First-principles data

hexagonal CdTe (space group P6_3mc, No. 186), under uniaxial strain of +1.5% in the [1-100] direction, other dimensions fixed by GGA-PBEsol → average nearest-neighbor distance 2.814 angstrom, minimum first-shell coordination distance d_min of Te 2.814 angstrom, d_max from Te to its first coordination shell 2.820 angstrom
BaSrTi2O6 (space group P4/mmm, No. 123), P4/mmm ordering, 33% unlike pairs by PW91 (remark: doubtful: it includes the strain energy of another functional's geometry) → energy relative to the ordered Fm-3m structure -6.691 meV/atom